First-principles data

amorphous InGaZnO_x (In/Ga/Zn molar ratio 1/4/1), Ga atom (bonded to 5 O at 1.85 to 2.04 Å), defect-free quenched configuration #2 / r²SCAN with semicore states (remark: such values missed their lab check; a learned potential made the glass) / quadrupole coupling C_Q of ⁷¹Ga: -9.5 MHz
(111) facet of In₂O₃ in the bixbyite structure, hydroxylated to 3.4 bridging OH per nm², surface In atom (bonded to 5 O; 1.7 Å below the surface's top heavy atom; one of 3 alike) / r²SCAN ΔSCF on r²SCAN+rVV10 geometries (remark: its calibration, in a metal, may not carry over) / core-level In 3d5/2 binding energy (from the vacuum level, calibrated to one measured line): 448.78 eV